DFT results

We ran r²SCAN+rVV10 on RbMnAuS2 in Cmme and found that its hole effective mass along a is 0.38 mₑ, its hole mass parallel to the c-axis is 2.0 mₑ and its b-axis hole mass mh,b is 3.5 mₑ.

We ran r²SCAN+U+rVV10 on TlCaTiCl6 in C2/c and found that its hole effective mass at 14° from [10−1] is 3.4 mₑ, its b-axis hole mass mh,b is 11 mₑ and its hole effective mass at 21° from [101] is 15 mₑ.